Simulation summary

PW6B95-D3(BJ)//ωB97X-D3(BJ) run on ligand redistribution GaF3(g) + Zn(C2H5)2(g) → Ga(C2H5)F2(g) + Zn(C2H5)F(g) (remark: not checked against measurements) finished: reaction enthalpy at 298 K = -62.4 kJ/mol
LAK on r²SCAN geometries run on amorphous InGaZnO4 of low density (4.75 g/cm³), Zn atom (neighbours O at 1.92, 1.94, 1.95 and 2.25 Å; H at 1.78 Å; nearest metal Zn at 2.92 Å; 1.78 Å from the defect) at interstitial H (charge 0; as H on metal; nearest metals Zn at 1.8 Å, Zn at 1.8 Å, In at 2.7 Å, Ga at 2.9 Å and In at 3.1 Å) (remark: a learned potential made the glass; the structure isn't a minimum in HSE06; the isotropic part lacks core polarization; this form is never the stable one in HSE06) finished: isotropic ⁶⁷Zn hyperfine coupling = -59.1 MHz, principal ⁶⁷Zn hyperfine value (smallest in size) = -48.6 MHz, principal ⁶⁷Zn hyperfine value (middle in size) = -50.0 MHz, principal ⁶⁷Zn hyperfine value (largest in size) = -78.8 MHz
hybrid DFT (HSE06) run on a Si dangling bond (backed by two Ge and one Si) with added Cl near the interface of HfO2/SiO2 on Si0.75Ge0.25(001) strained to Si, 0.6 Å into the Si0.75Ge0.25 from interface 4, the lower (001) face of Si0.75Ge0.25 against SiO2 (remark: one site in one model) finished: net spin moment (charge state 0) = 0.00 μB, length of the Cl atom's shortest bond, to Si (charge state 0) = 2.082 Å, intrinsic atomic orbital (IAO) charge of the Cl atom (charge state 0) = -0.26 e
r²SCAN+rVV10 run on (V, N)-codoped Pbcn Hf0.5Zr0.5O2 with 6.25% of the cations replaced by V and 3.12% of the anions by N, stress-free, one quasi-random Hf15Zr15V2O62N2 cell finished: mean Bader charge of V = 2.24 e, mean Bader charge of Hf = 2.73 e, mean Bader charge of Zr = 2.70 e, mean Bader charge of O = -1.34 e, mean Bader charge of N = -1.26 e
DFT (r2SCAN) run on interstitial H in amorphous In-Ga oxide (In:Ga = 1:1), 180-atom sample no. 2 (remark: a learned potential made the glass; not checked against measurements) finished: mean energy over all O sites, relative to the most stable form found (charge +1) = 0.85 eV, standard deviation of the energy over all O sites (charge +1) = 0.40 eV
HSE06 (partly with r²SCAN force constants) + T-matrix and Boltzmann transport run on bixbyite In2O3 (No. 206), La_{In}, C2-symmetric In site, neutral, 1e20 defects/cm³ (remark: the same calculation in r2SCAN missed its lab check) finished: mean phonon-defect scattering rate from the force-constant change alone (0.5 THz) = 0.017 ns⁻¹, mean phonon-defect scattering rate from the force-constant change alone (1 THz) = 0.27 ns⁻¹, mean phonon-defect scattering rate from the force-constant change alone (1.5 THz) = 1.8 ns⁻¹, mean phonon-defect scattering rate from the force-constant change alone (2 THz) = 11 ns⁻¹, mean phonon-defect scattering rate from the force-constant change alone (3 THz) = 39 ns⁻¹, mean phonon-defect scattering rate from the force-constant change alone (4 THz) = 27 ns⁻¹
r²SCAN+rVV10 run on zinc blende AlN with Ca on 4.17% of the cation sites and Zr on 4.17% of the cation sites, stress-free, one quasi-random Al44Ca2Zr2N48 cell finished: mean Bader charge of Al = 2.49 e, mean Bader charge of Zr = 2.27 e, mean Bader charge of Ca = 1.40 e, mean Bader charge of N = -2.43 e
r²SCAN+rVV10//rev-vdW-DF2 run on reaction Mo(CH2CHCH2)(Cp)* → Mo(Cp)* + CH2CHCH2* on Mo(111) (remark: this method puts whole depositions too far uphill) finished: reaction energy (each species adsorbed separately) = -0.56 eV
r²SCAN ΔSCF on HSE06 geometries run on amorphous Al2O3 on amorphous InGaZnO4, Al atom (bonded to 3 O at 1.76 to 1.78 Å and 1 N at 1.82 Å; bonded to the added N; 0.5 Å into the amorphous Al2O3 from the interface) at an O vacancy with added NH (charge 0; 1.2 Å into the amorphous InGaZnO4 from the interface) in a stack (remark: atoms' shifts narrowly missed their lab check; one small model of the interface; the frozen core made Al's shifts 12% off in test molecules) finished: core-level Al 2p binding-energy shift (relative to the same atom without the defect) = -0.22 eV
DFT-PBEsol run on P21/c-phase Hf0.5Zr0.5O2 doped with tungsten (12.5% of cation sites), charge-balanced by cation vacancies (6.25% of cation sites), stress-free, one quasi-random Zr14Hf12W4O64 cell (remark: not checked against measurements) finished: mean optical permittivity = 5.27
r²SCAN+rVV10//rev-vdW-DF2 run on ring-opening of surface-bound cyclo[CCCHCHCH] into CCHCHCHC* on the aluminum/iridium-terminated (110) facet of IrAl (remark: the same calculation in rev-vdW-DF2 missed its lab check; the barrier may be too low, as DFT didn't follow the whole path) finished: activation barrier from the adsorbed reactant = 0.86 eV
r²SCAN+rVV10 with HSE06 band edges run on 1T-HfS2 (No. 164), Ta_{i}, with the pure elements as reservoirs (remark: a lower state may be missing; not checked against measurements) finished: formation energy with Fermi level in mid gap = -0.61 eV, most stable charge with Fermi level in mid gap = 3 e